Crystal & System & Functional & Remark & Result \\
\hline
the reaction Ru(C2H5)Cp(CO)2* → Ru(C2H4)Cp(CO)2* + H* on Ru(10-15) precovered with 4.1 C2H5 per nm² & 1.69 nm² cell & harmonic transition-state theory on optB88-vdW//rev-vdW-DF2 & the same calculation in rev-vdW-DF2 missed its lab check on clean surfaces' barriers; may be too fast, as any rise to the separated fragments isn't counted & log10 of the forward rate constant in s⁻¹ (200 °C) 2.6; log10 of the forward rate constant in s⁻¹ (300 °C) 4.5; log10 of the forward rate constant in s⁻¹ (400 °C) 5.8 \\
reaction MoHCp(CO)3* → MoH(CO)3* + (Cp)* on Mo(110) precovered with 9.1 CO per nm² & surface cell area 1.75 nm² & harmonic transition-state theory on r2SCAN+rVV10//rev-vdW-DF2 & the same calculation in rev-vdW-DF2 missed its lab check on clean surfaces' barriers; only an estimate, as no saddle converged; may be too fast, as any rise to the separated fragments isn't counted & log10 of the forward rate constant in s⁻¹ (200 °C) -40.2; log10 of the forward rate constant in s⁻¹ (300 °C) -30.3; log10 of the forward rate constant in s⁻¹ (400 °C) -23.4; log10 of the reaction probability per collision from the gas (300 °C, if the layer doesn't block it) -11.3 \\
reaction Ni(iPr-dad)2* → Ni(iPr-dad)* + iPr-dad* on Al/Ni-terminated NiAl(110) precovered with 21.9 Ni per nm² & 1.64 nm² cell, iPr-dad: 1,4-diisopropyl-1,4-diazabutadiene & harmonic transition-state theory on RPBE//rev-vdW-DF2 & the barrier may be far too high, as the path may not begin at the reactant's lowest pose; may include the slab's own magnetism; the program warned about an electronic state; DFT didn't follow the whole path; may be too fast, as any rise to the separated fragments isn't counted; the reactant is unbound in this method, so this means little & log10 of the forward rate constant in s⁻¹ (200 °C) 8.2; log10 of the forward rate constant in s⁻¹ (300 °C) 9.2; log10 of the forward rate constant in s⁻¹ (400 °C) 9.9 \\
dissociation of adsorbed Al(acac)(CH3)2 into adsorbed Al(acac)(CH3) and CH3 on Cu(111) & acac: acetylacetonate & harmonic transition-state theory on rev-vdW-DF2 & this method missed its lab check on barriers & log10 of the forward rate constant in s⁻¹ (200 °C) 4.7; log10 of the forward rate constant in s⁻¹ (300 °C) 5.9; log10 of the forward rate constant in s⁻¹ (400 °C) 6.7; log10 of the backward rate constant in s⁻¹ (300 °C, per site at unit coverages) 5.0; log10 of the reaction probability per collision from the gas (300 °C) -5.2 \\
reaction Rh(MeCp)(chd)* → Rh(chd)* + (MeCp)* on Rh(211) & chd: 1,3-cyclohexadiene & harmonic transition-state theory on optB88-vdW//rev-vdW-DF2 & the same calculation in rev-vdW-DF2 missed its lab check on barriers; an adsorbate's ring lies on the surface, and has nearly left its metal; no saddle, as the path falls straight to the products & log10 of the forward rate constant in s⁻¹ (200 °C) 12.2; log10 of the forward rate constant in s⁻¹ (300 °C) 12.4; log10 of the forward rate constant in s⁻¹ (400 °C) 12.5 \\
reaction Ru(tmm)(CO)3* → Ru(tmm)(CO)2* + CO* on Al-terminated RuAl(100) precovered with 5.0 C2H5 per nm² & 1.61 nm² cell, tmm: trimethylenemethane & harmonic transition-state theory on RPBE//rev-vdW-DF2 & DFT didn't follow the whole path; may be too fast, as any rise to the separated fragments isn't counted; the reactant is unbound in this method, so this means little & log10 of the forward rate constant in s⁻¹ (200 °C) -37.5; log10 of the forward rate constant in s⁻¹ (300 °C) -29.3; log10 of the forward rate constant in s⁻¹ (400 °C) -23.5 \\
reaction Hf(N(CH3)2)3* → Hf(N(CH3)2)2* + N(CH3)2* on Si-terminated HfSi(210) (axes b < c < a) & - & harmonic transition-state theory on rev-vdW-DF2 & this method missed its lab check on barriers; the saddle has no imaginary mode on a rigid slab & log10 of the forward rate constant in s⁻¹ (200 °C) -0.5; log10 of the forward rate constant in s⁻¹ (300 °C) 2.0; log10 of the forward rate constant in s⁻¹ (400 °C) 3.8; log10 of the backward rate constant in s⁻¹ (300 °C, per site at unit coverages) 7.8 \\
Br transfer to the surface (MoBr4* → MoBr3* + Br*) on the Si-terminated (112) slab of tetragonal MoSi2 with a preadsorbed I layer of 5.6 atoms nm⁻² & surface cell area 1.24 nm² & harmonic transition-state theory on optB88-vdW//rev-vdW-DF2 & the same calculation in rev-vdW-DF2 missed its lab check on clean surfaces' barriers; the surface itself rearranges; the layer rearranges into a higher form than its reference, and a lower one may exist; the search may have missed a lower arrangement of the layer; may be too fast, as any rise to the separated fragments isn't counted & log10 of the forward rate constant in s⁻¹ (200 °C) 4.7; log10 of the forward rate constant in s⁻¹ (300 °C) 6.0; log10 of the forward rate constant in s⁻¹ (400 °C) 7.0; log10 of the reaction probability per collision from the gas (300 °C, if the layer doesn't block it) -12.8 \\
H-H bond scission in adsorbed H2 to give 2 H* on Ir(111) precovered by 7.8 Cl nm⁻² & surface cell area 1.03 nm² & harmonic transition-state theory on r2SCAN+rVV10//rev-vdW-DF2 & the same calculation in rev-vdW-DF2 missed its lab check on clean surfaces' barriers; the search may have missed a lower arrangement of the layer; no saddle was found on the path & log10 of the forward rate constant in s⁻¹ (200 °C) 11.6; log10 of the forward rate constant in s⁻¹ (300 °C) 11.9; log10 of the forward rate constant in s⁻¹ (400 °C) 12.2; log10 of the backward rate constant in s⁻¹ (300 °C, per site at unit coverages) 11.6; log10 of the reaction probability per collision from the gas (300 °C, if the layer doesn't block it) -0.6 \\
ZrF4* + AlI3* → AlFI3* + ZrF3* on the Al-terminated (110) surface of D0₂₃ ZrAl3 & - & harmonic transition-state theory on r2SCAN+rVV10//rev-vdW-DF2 & the same calculation in rev-vdW-DF2 missed its lab check on barriers; close to its periodic image, so may depend on the cell's size; further bonds break past the saddle & log10 of the forward rate constant in s⁻¹ (200 °C, per site at unit coverages) -2.2; log10 of the forward rate constant in s⁻¹ (300 °C, per site at unit coverages) 0.7; log10 of the forward rate constant in s⁻¹ (400 °C, per site at unit coverages) 2.7; log10 of the backward rate constant in s⁻¹ (300 °C, per site at unit coverages) 13.1 \\
SiH3CH3* splitting into CH3* and SiH3* on the (111) facet of C54-TiSi2, Si-terminated, with 8.8 Si per nm² preadsorbed & surface cell area 1.36 nm² & harmonic transition-state theory on RPBE//rev-vdW-DF2 & the reactant is unbound in this method, so this means little & log10 of the forward rate constant in s⁻¹ (200 °C) -7.7; log10 of the forward rate constant in s⁻¹ (300 °C) -4.4; log10 of the forward rate constant in s⁻¹ (400 °C) -2.0 \\
reaction Pt(CH3)3(Cp)* → Pt(CH2)(CH3)2(Cp)* + H* on Si-terminated PtSi(011) (axes b < a < c) precovered with 15.8 Si per nm² & surface cell area 1.58 nm² & harmonic transition-state theory on optB88-vdW//rev-vdW-DF2 & the same calculation in rev-vdW-DF2 missed its lab check on clean surfaces' barriers; the search may have missed a lower arrangement of the layer; may be too fast, as any rise to the separated fragments isn't counted & log10 of the forward rate constant in s⁻¹ (200 °C) -5.0; log10 of the forward rate constant in s⁻¹ (300 °C) -1.9; log10 of the forward rate constant in s⁻¹ (400 °C) 0.2; log10 of the reaction probability per collision from the gas (300 °C) -13.5 \\